First-principles data

DFT-HSE06 gives Nb2Sn [#139] a calculated band gap of 0.0 eV.
DFT (LDA) predicts that Sr3Sb2P [#189] (shear strain of +2.4% between the [1-100] and [11-20] directions) has a calculated band gap of 0.0 eV.